First-principles data

With HSE06 ΔSCF on r2SCAN geometries, we obtain for a Ga atom (with a share of the trapped electrons; neighbours O at 1.84, 1.90 and 1.90 Å; nearest metal Ga at 2.34 Å; 2.94 Å from the defect) at interstitial H (charge -1; as a hydroxyl; nearest metals Ga at 2.4 Å, Zn at 2.5 Å, Zn at 2.6 Å, Zn at 2.7 Å and Ga at 2.9 Å) in In-Ga-Zn oxide (amorphous, 1:3:6 metal atomic ratio) (remark: not checked against measurements; a learned potential made the glass; metals trap two of the electrons, and in HSE06 such forms are almost never as stable as charge +1; includes a lasting rearrangement of the glass; without the cell's charged background, about 0.2 eV higher per unit of positive charge) a Ga 2p BE shift vs. mean Ga BE of the defect-free film of -0.38 eV.
With r2SCAN, we obtain for interfacial Re in the Mo(110)/N-TiN(111) coincidence interface (N-terminated TiN) (one solute atom per 0.98 nm², matched at 14:13 surface cells, rotated by 0.8°, TiN strained by 0.2% and -2.7%) (remark: not checked against measurements; an idealized interface, with no sites tried inside the TiN) a segregation energy at the most stable site, relative to a substitutional site in bulk Mo (negative = favorable segregation) of -0.23 eV.
Calculations on the gas-phase dissociation SiF3(NHMe) → SiF2(NHMe) + F with PBE0-D3(BJ)//ωB97X-D3(BJ) (remark: not checked against measurements) yield a D_0 of 6.74 eV.
Calculations on the (0001) I1 intrinsic stacking fault in Ru [P63/mmc] with PBEsol on r2SCAN geometries (remark: not checked against measurements) yield a fault energy per unit area of 348 mJ/m².